- V3SrO8 (C2/m, #12): r²SCAN+U electron effective mass m* 1.90 m₀